Computed values

* LiAlTiSe4 in I-4: CAM-B3LYP calculated energy band gap 5.3 eV
* C6H2Ga2Cl2O4 in P-1, -0.8% uniaxial deformation along [100]: rVV10 calculated energy band gap 1.0 eV
* LiN3 in R-3m: PBEsol calculated energy band gap 3.6 eV
* Sr2CdGeN in P2_1/m, (001)-plane biaxial strain: -3%, cell clamped out of plane: HSE06 calculated energy band gap 0.0 eV
* SiO2 in I4_1/amd, relaxed from anatase: HSE06 calculated energy band gap 8.4 eV; vs experimental value: SiO2 (amorphous, fused silica): band gap 8.9 eV
* moissanite-6H (SiC), under +3.6% shear between [11-20] and [1-100]: DD-RSH-CAM calculated energy band gap 2.8 eV; vs experimental value: unstrained SiC (6H, P63mc): band gap 3.03 eV (300 K)
* Rb2PbCd2Se4 in C2/m, at 4 GPa: r2SCAN calculated energy band gap 1.5 eV
* GdCoPbSi2 in C2: HSE06 calculated energy band gap 0.0 eV
* HfTiAg in I4mm: HSE06 calculated energy band gap 0.0 eV
* Hf2VC2N in Imm2: HSE06 calculated energy band gap 0.0 eV
* ZrPtS4 in P-1: HSE03+SOC calculated energy band gap 1.8 eV
* In5Ga2PSb6 in R3m: TASK calculated energy band gap 0.0 eV
* RhPdAs in P-62m, -2% uniaxial strain along [0001]: r2SCAN calculated energy band gap 0.0 eV
* Co6NiGe4 in P3m1: HSE06 calculated energy band gap 0.0 eV
* MnIrP in P-62m: r2SCAN calculated energy band gap 0.0 eV
* MgZnGa2Al2O8 in Imm2: evGW0@r2SCAN calculated energy band gap 6.4 eV
* FeCo2Ir2ZnGa2 in Imma: HSE06 calculated energy band gap 0.0 eV
* NCl in P-1: rev-vdW-DF2 calculated energy band gap 2.8 eV
* SnGe3Se2Te2 in R3m, -2.25% uniaxial deformation along [1-100]: rev-vdW-DF2 calculated energy band gap 0.2 eV
* Sc2BiSbS6 in Cm, constrained to the Sc2BiSbSe6 lattice: HSE06+D3(BJ) calculated energy band gap 1.9 eV
* VCo3 in P63/mmc, +3% biaxial strain in the (0001) plane, other dimensions held: MS0 calculated energy band gap 0.0 eV
* Zr4N4BrClI2 in Fmm2: vdW-DF calculated energy band gap 1.3 eV
* Y3PdNiCuGa3 in P-6, on the lattice of Y3PdNiCuAl3: r2SCAN calculated energy band gap 0.0 eV
* C3H6N6O5 in P2_1/c, at a pressure of 6 GPa: r2SCAN calculated energy band gap 2.0 eV
* Li2Al2SeTe3 in C2: r2SCAN calculated energy band gap 2.8 eV
* Ni2Se in Cmcm, -2% uniaxial deformation along [001]: HSE06 calculated energy band gap 0.0 eV
* Au8InSn2 in C2/m, (001)-plane biaxial strain: -2.25%, cell clamped out of plane: HSE06 calculated energy band gap 0.0 eV
* Sb4Te3 in R-3m, -1.5% biaxial strain parallel to (0001): LDA calculated energy band gap 0.0 eV
* TiMnTe4 in C2/m, +0.8% biaxial strain parallel to (100): r2SCAN+rVV10 calculated energy band gap 0.0 eV
* HgMg4S5 in I-4, +3% uniaxial strain along [110]: HSE12 calculated energy band gap 3.7 eV
* ScAl3N4 in P-43m: LDA calculated energy band gap 3.2 eV
* CoPtSe4 in P1: HSE06 calculated energy band gap 0.0 eV